Computed values

formula, case, theory, remark, reactant adsorption energy (negative if bound) [eV], reaction energy with reactants and products at infinite separation [eV], "net energy change for adsorption plus surface reaction, starting from separated reactants and excluding product desorption [eV]", energy change on desorption of the product molecule (adsorbed → gas) [eV]
α-cristobalite SiO2(101) surface with 4.9 single silanol groups/nm², "reaction O-Zr(NEtMe)(OH)2* + H2O → O-Zr(OH)3* + HNEtMe (co-reactant's ligand exchange; following O-H* + Zr(NEtMe)4 → O-Zr(NEtMe)3* + HNEtMe and then O-Zr(NEtMe)3* + H2O → O-Zr(NEtMe)2(OH)* + HNEtMe and then O-Zr(NEtMe)2(OH)* + H2O → O-Zr(NEtMe)(OH)2* + HNEtMe; the grafted Zr is bonded to one O and one OH of the surface), cell area 1.63 nm²", RPBE//r2SCAN+rVV10, not checked against measurements, -0.08, -0.73, -0.75, 0.02